First-principles data

Within DFT-PBEsol, Mo₂AsP (space group No. 44) (remark: without LO-TO splitting) is found to have a highest zone-center phonon of 414 cm⁻¹.